{"formula": "orthorhombic Sc2MnTeO8", "sg": "Cmmm, #65", "case": "(112) face, top layer 4 O, then MnSc2Te, from the bulk band edges", "xc": "HSE06", "E_vac − E_VBM [eV]": 7.76}